Simulation summary

When an O vacancy holding one H in amorphous In-Sb oxide (In:Sb = 5:1) (mean over sites) is calculated with HSE06 (relaxed in HSE06) + transition-state theory with r2SCAN prefactors (remark: a learned potential made the glass; not checked against measurements; in r2SCAN it would probably ionise first at some sites), the lg(k/s⁻¹) at 100 °C of the lowest-barrier reaction turning metal-bound H into hydroxyl, q = +1 is 1.8, the lg(k/s⁻¹) at 250 °C of the lowest-barrier reaction turning metal-bound H into hydroxyl, q = +1 is 5.0 and the lg(k/s⁻¹) at 400 °C of the lowest-barrier reaction turning metal-bound H into hydroxyl, q = +1 is 6.8.

We ran HSE06 + transition-state theory with r2SCAN prefactors on an O vacancy holding one H in amorphous In-Sn oxide (In:Sn = 9:1) (mean over sites) (remark: a learned potential made the glass; not checked against measurements; in r2SCAN it would probably ionise first at most sites) and found that its lg(k/s⁻¹) at 100 °C of the lowest-barrier reaction turning metal-bound H into hydroxyl, q = +1 is -3.8, its lg(k/s⁻¹) at 250 °C of the lowest-barrier reaction turning metal-bound H into hydroxyl, q = +1 is 1.0 and its lg(k/s⁻¹) at 400 °C of the lowest-barrier reaction turning metal-bound H into hydroxyl, q = +1 is 3.7.

When H_i defect in amorphous In-Ga-Sn oxide, cation ratio In:Ga:Sn = 1:1:1 (mean over sites) is calculated with r2SCAN + transition-state theory (remark: a learned potential made the glass; not checked against measurements), the log10 of the proton hop rate (s⁻¹) to another O, lowest-barrier hop, charge state +1, 100 °C is 3.8, the log10 of the proton hop rate (s⁻¹) to another O, lowest-barrier hop, charge state +1, 250 °C is 6.4 and the log10 of the proton hop rate (s⁻¹) to another O, lowest-barrier hop, charge state +1, 400 °C is 7.9.

We ran r2SCAN + transition-state theory on interstitial O in a-InGaZnO₄ at a reduced density of 5.24 g/cm³ (mean over sites) (remark: a learned potential made the glass; not checked against measurements; it may sooner change its charge at some sites; a lower hop is often missed) and found that its lg of the lowest-barrier migration-hop rate of the surplus oxide ion in s⁻¹, charge -2, at 100 °C is 1.2, its lg of the lowest-barrier migration-hop rate of the surplus oxide ion in s⁻¹, charge -2, at 250 °C is 4.5 and its lg of the lowest-barrier migration-hop rate of the surplus oxide ion in s⁻¹, charge -2, at 400 °C is 6.3.

When F on O's site in amorphous In-Ga-Zn oxide (In:Ga:Zn = 1:3:2) (mean over sites) is calculated with HSE06 (relaxed in HSE06) + transition-state theory with r2SCAN prefactors (remark: a learned potential made the glass; not checked against measurements; a lower hop is often missed; one hop doesn't show how mobile it is), the decimal logarithm of the per-second rate for F hopping to another site over the lowest barrier, charge +1, at 100 °C is -9.3, the decimal logarithm of the per-second rate for F hopping to another site over the lowest barrier, charge +1, at 250 °C is -3.0 and the decimal logarithm of the per-second rate for F hopping to another site over the lowest barrier, charge +1, at 400 °C is 0.5.

When a-InGaZnO (In:Ga:Zn = 5:1:3) with one O atom replaced by Cl (mean over sites) is calculated with HSE06 + transition-state theory with r2SCAN prefactors (remark: a learned potential made the glass; not checked against measurements; a lower hop is often missed; one hop doesn't show how mobile it is), the decimal logarithm of the per-second rate for Cl hopping to another site over the lowest barrier, charge +1, at 100 °C is -4.3, the decimal logarithm of the per-second rate for Cl hopping to another site over the lowest barrier, charge +1, at 250 °C is 0.6 and the decimal logarithm of the per-second rate for Cl hopping to another site over the lowest barrier, charge +1, at 400 °C is 3.3.

We ran HISS + transition-state theory with r2SCAN prefactors on an interstitial N2 molecule in amorphous In-Ga-Zn oxide (In:Ga:Zn = 2:1:1) (mean over sites beside voids) (remark: a learned potential made the glass; not checked against measurements; a lower hop is often missed; one hop doesn't show how mobile it is) and found that its log10(Γ/s⁻¹) for N₂ site-to-site hopping via the lowest barrier, q = 0, T = 100 °C is -12.0, its log10(Γ/s⁻¹) for N₂ site-to-site hopping via the lowest barrier, q = 0, T = 250 °C is -5.2 and its log10(Γ/s⁻¹) for N₂ site-to-site hopping via the lowest barrier, q = 0, T = 400 °C is -1.4.

When a-Ga-Sn-O (Ga:Sn = 1:1) containing an H_i defect (mean over sites) is calculated with HSE06 + transition-state theory with r2SCAN prefactors (remark: a learned potential made the glass; not checked against measurements), the log10 of the proton hop rate (s⁻¹) to another O, lowest-barrier hop, charge state +1, 100 °C is 5.2, the log10 of the proton hop rate (s⁻¹) to another O, lowest-barrier hop, charge state +1, 250 °C is 7.4 and the log10 of the proton hop rate (s⁻¹) to another O, lowest-barrier hop, charge state +1, 400 °C is 8.7.

We ran r2SCAN + transition-state theory on an O vacancy holding one H in amorphous SnO2 (mean over sites) (remark: a learned potential made the glass; not checked against measurements; in r2SCAN it would probably ionise first at some sites) and found that its lg(k/s⁻¹) for the lowest-barrier H jump from metal to metal at 100 °C in charge state +1 is -7.2, its lg(k/s⁻¹) for the lowest-barrier H jump from metal to metal at 250 °C in charge state +1 is -1.3 and its lg(k/s⁻¹) for the lowest-barrier H jump from metal to metal at 400 °C in charge state +1 is 1.9.

We ran HSE06 (relaxed in HSE06) + transition-state theory with r2SCAN prefactors on a-Ga-Zn-O (Ga:Zn = 2:1) containing an F_i defect (mean over sites) (remark: a learned potential made the glass; not checked against measurements; a lower hop is often missed; one hop doesn't show how mobile it is; leaves out hops that are too fast for the theory, which lowers the mean) and found that its decimal logarithm of the per-second rate for F hopping to another site over the lowest barrier, charge -1, at 100 °C is 2.4, its decimal logarithm of the per-second rate for F hopping to another site over the lowest barrier, charge -1, at 250 °C is 5.3 and its decimal logarithm of the per-second rate for F hopping to another site over the lowest barrier, charge -1, at 400 °C is 6.9.